1. Ti2TaPt (P42/mmc): r2SCAN average atomic basin volume of titanium from Bader analysis 11.5 Å³, average atomic basin volume of tantalum from Bader analysis 16.5 Å³, average atomic basin volume of platinum from Bader analysis 25.9 Å³
2. copper gallium selenide Cu3Ga4Se8 (P-4): r2SCAN average atomic basin volume of copper from Bader analysis 15.0 Å³, average atomic basin volume of gallium from Bader analysis 14.7 Å³, average atomic basin volume of selenium from Bader analysis 29.4 Å³
3. Pd6Sb2Si (P-62m): r2SCAN average atomic basin volume of palladium from Bader analysis 16.8 Å³, average atomic basin volume of silicon from Bader analysis 10.2 Å³, average atomic basin volume of antimony from Bader analysis 18.6 Å³
4. Sc-Pt-Ga compound Sc2PtGa (P2_1/m): r2SCAN average atomic basin volume of scandium from Bader analysis 11.4 Å³, average atomic basin volume of platinum from Bader analysis 29.2 Å³, average atomic basin volume of gallium from Bader analysis 23.1 Å³
5. C5H9N3S (P-1): r²SCAN+rVV10 average atomic basin volume of carbon from Bader analysis 9.7 Å³, average atomic basin volume of hydrogen from Bader analysis 5.7 Å³, average atomic basin volume of nitrogen from Bader analysis 14.0 Å³, average atomic basin volume of sulfur from Bader analysis 32.2 Å³
6. MnPS (P2_1/c): r2SCAN average atomic basin volume of manganese from Bader analysis 9.8 Å³, average atomic basin volume of phosphorus from Bader analysis 16.8 Å³, average atomic basin volume of sulfur from Bader analysis 18.2 Å³
7. O14STe4Tm2 (P-1): r2SCAN average atomic basin volume of thulium from Bader analysis 12.0 Å³, average atomic basin volume of tellurium from Bader analysis 18.1 Å³, average atomic basin volume of sulfur from Bader analysis 3.5 Å³, average atomic basin volume of oxygen from Bader analysis 14.0 Å³
8. Ba2InSbSe5 (Cmc2_1): r²SCAN+rVV10 average atomic basin volume of barium from Bader analysis 27.0 Å³, average atomic basin volume of indium from Bader analysis 20.2 Å³, average atomic basin volume of antimony from Bader analysis 22.9 Å³, average atomic basin volume of selenium from Bader analysis 34.4 Å³
9. chromium titanium telluride Cr4TiTe8 (P-3m1): r²SCAN+rVV10 average atomic basin volume of chromium from Bader analysis 12.2 Å³, average atomic basin volume of titanium from Bader analysis 11.0 Å³, average atomic basin volume of tellurium from Bader analysis 33.8 Å³
10. Ca-Mg-Rh compound CaMgRh (P-62m): r2SCAN average atomic basin volume of calcium from Bader analysis 14.1 Å³, average atomic basin volume of magnesium from Bader analysis 8.1 Å³, average atomic basin volume of rhodium from Bader analysis 40.5 Å³
11. RTP (Pna2_1): r2SCAN average atomic basin volume of rubidium from Bader analysis 25.3 Å³, average atomic basin volume of titanium from Bader analysis 7.0 Å³, average atomic basin volume of phosphorus from Bader analysis 2.8 Å³, average atomic basin volume of oxygen from Bader analysis 15.2 Å³
12. SrF3 (Cmcm): r2SCAN average atomic basin volume of strontium from Bader analysis 15.9 Å³, average atomic basin volume of fluorine from Bader analysis 13.8 Å³
13. Cu3Mn4O12 (Immm): r²SCAN+U average atomic basin volume of copper from Bader analysis 8.2 Å³, average atomic basin volume of manganese from Bader analysis 6.6 Å³, average atomic basin volume of oxygen from Bader analysis 10.7 Å³
14. Sr-Pd-Ga compound Sr2Pd12Ga7 (P-6): r2SCAN average atomic basin volume of strontium from Bader analysis 17.7 Å³, average atomic basin volume of palladium from Bader analysis 18.8 Å³, average atomic basin volume of gallium from Bader analysis 13.7 Å³
15. calcium aluminum molybdenum oxide Ca2AlMoO5 (Cc): r²SCAN+U average atomic basin volume of calcium from Bader analysis 12.1 Å³, average atomic basin volume of aluminum from Bader analysis 3.6 Å³, average atomic basin volume of molybdenum from Bader analysis 12.0 Å³, average atomic basin volume of oxygen from Bader analysis 15.2 Å³
16. Y-Ag-Au compound Y2AgAu (P4/mmm): r2SCAN average atomic basin volume of yttrium from Bader analysis 16.3 Å³, average atomic basin volume of silver from Bader analysis 28.6 Å³, average atomic basin volume of gold from Bader analysis 32.1 Å³
17. Cr-Ru-Ir compound Cr4RuIr3 (I4/mmm): r2SCAN average atomic basin volume of chromium from Bader analysis 9.7 Å³, average atomic basin volume of ruthenium from Bader analysis 15.8 Å³, average atomic basin volume of iridium from Bader analysis 17.9 Å³
18. B2 osmium monosilicide: r2SCAN average atomic basin volume of osmium from Bader analysis 16.8 Å³, average atomic basin volume of silicon from Bader analysis 8.5 Å³
19. Ba-Ca-Ag compound Ba3Ca4Ag4 (Immm): r2SCAN average atomic basin volume of barium from Bader analysis 33.9 Å³, average atomic basin volume of calcium from Bader analysis 20.9 Å³, average atomic basin volume of silver from Bader analysis 51.8 Å³
20. zirconium iron arsenide ZrFe4As2 (P4_2/mnm): r2SCAN average atomic basin volume of zirconium from Bader analysis 14.5 Å³, average atomic basin volume of iron from Bader analysis 11.8 Å³, average atomic basin volume of arsenic from Bader analysis 18.6 Å³
21. Ti-Mo-Rh compound Ti2MoRh (P4/mmm): r2SCAN average atomic basin volume of titanium from Bader analysis 9.9 Å³, average atomic basin volume of molybdenum from Bader analysis 20.1 Å³, average atomic basin volume of rhodium from Bader analysis 20.7 Å³
22. lanthanum silver gold germanide La2AgAu4Ge3 (P-4m2): r2SCAN average atomic basin volume of lanthanum from Bader analysis 22.6 Å³, average atomic basin volume of silver from Bader analysis 19.0 Å³, average atomic basin volume of gold from Bader analysis 23.7 Å³, average atomic basin volume of germanium from Bader analysis 18.2 Å³
23. Ti2CuAl (P4/mmm): r2SCAN average atomic basin volume of titanium from Bader analysis 12.0 Å³, average atomic basin volume of copper from Bader analysis 17.4 Å³, average atomic basin volume of aluminum from Bader analysis 19.1 Å³
24. Ba-Mg-In compound BaMg3In9 (C2/m): r2SCAN average atomic basin volume of barium from Bader analysis 29.5 Å³, average atomic basin volume of magnesium from Bader analysis 8.3 Å³, average atomic basin volume of indium from Bader analysis 31.8 Å³
25. Fe10GaB3 (Fm-3m): r2SCAN average atomic basin volume of iron from Bader analysis 11.0 Å³, average atomic basin volume of gallium from Bader analysis 13.8 Å³, average atomic basin volume of boron from Bader analysis 8.8 Å³
26. Mn-Pd-Au compound MnPd7Au4 (P-1): r2SCAN average atomic basin volume of manganese from Bader analysis 11.0 Å³, average atomic basin volume of palladium from Bader analysis 15.6 Å³, average atomic basin volume of gold from Bader analysis 17.3 Å³
27. C5H4O2N4 (P-1): r²SCAN+rVV10 average atomic basin volume of carbon from Bader analysis 6.7 Å³, average atomic basin volume of hydrogen from Bader analysis 3.9 Å³, average atomic basin volume of oxygen from Bader analysis 17.3 Å³, average atomic basin volume of nitrogen from Bader analysis 13.2 Å³
28. Fe4Ni7Cu (P-1): r2SCAN average atomic basin volume of iron from Bader analysis 10.5 Å³, average atomic basin volume of nickel from Bader analysis 11.4 Å³, average atomic basin volume of copper from Bader analysis 11.0 Å³
29. Fe2TiO5 (Cmc21): r²SCAN+U average atomic basin volume of iron from Bader analysis 8.0 Å³, average atomic basin volume of titanium from Bader analysis 7.0 Å³, average atomic basin volume of oxygen from Bader analysis 13.7 Å³
30. ordered CaMg0.5Zn0.5Bi2 (I-4m2): r²SCAN+rVV10 average atomic basin volume of calcium from Bader analysis 15.7 Å³, average atomic basin volume of magnesium from Bader analysis 7.3 Å³, average atomic basin volume of zinc from Bader analysis 21.4 Å³, average atomic basin volume of bismuth from Bader analysis 41.5 Å³
31. ordered Hf0.5Zr0.5Se2 (C2/m): r²SCAN+rVV10 average atomic basin volume of hafnium from Bader analysis 13.1 Å³, average atomic basin volume of zirconium from Bader analysis 13.2 Å³, average atomic basin volume of selenium from Bader analysis 32.6 Å³
32. Ba-Mg-Zn compound Ba3Mg7Zn4 (C2/m): r2SCAN average atomic basin volume of barium from Bader analysis 30.2 Å³, average atomic basin volume of magnesium from Bader analysis 16.2 Å³, average atomic basin volume of zinc from Bader analysis 43.5 Å³